[r²SCAN + spin-orbit coupling] K3MnBr5 (space group I4/mcm): m_L(Mn) with spins along the c direction = 0.012 μ_B, m_L(Mn) with spins along the a direction = 0.014 μ_B
[r²SCAN+rVV10 with HSE06 band edges] Fm-3m TaC(100) on Pa-3 PtAs2(100) (remark: this method failed a lab check: a barrier's change between two metals on one substrate): Schottky barrier Φ_p = 0.19 eV
[r²SCAN] BaRhAsF (space group P4/nmm): lowest-energy plasmon = 21.84 eV, width of the hyperbolic region = 0.40 eV
[r²SCAN+rVV10] Ba2IrGa2 (space group R-3m), 193Ir Mössbauer spectrum: ΔE_Q(Ir) = 1.69 mm/s, principal component of the electric field gradient at the iridium site = 11.0 ×10²¹ V/m², iridium electric field gradient (EFG) asymmetry parameter = 0.00
[r²SCAN+rVV10] WO3(001) on Cu3VS4(100): work per unit area to separate the interface into two free surfaces = 0.34 J/m², potential step due to the interface dipole = 0.86 eV
[r²SCAN] Cu3AsSe2S2 (space group Fmm2): root mean square displacement (RMSD) of Se along the crystallographic a axis at 298 K = 0.105 Å, √⟨u_b²⟩ of Se at 298 K = 0.095 Å, rms vibrational amplitude of selenium in the c direction at 298 K = 0.099 Å, root mean square displacement (RMSD) of S along the crystallographic a axis at 298 K = 0.099 Å, √⟨u_b²⟩ of S at 298 K = 0.100 Å, rms vibrational amplitude of sulfur in the c direction at 298 K = 0.101 Å
[r²SCAN + spin-orbit coupling] BaFe2O(BO3)2 (space group R32): orbital moment μ_L of Fe for spins parallel to [0.08 0.15 1] = 0.013 μ_B, m_L(Fe) with spins along the a direction = 0.015 μ_B
[r²SCAN+rVV10] C9H21AuBr5P (space group Cc): principal component of the electric field gradient at the gold site = 16.3 ×10²¹ V/m², gold electric field gradient (EFG) asymmetry parameter = 0.12, absolute value of the nuclear quadrupole coupling constant of gold = 215 MHz, highest pure quadrupole resonance frequency of gold = 108 MHz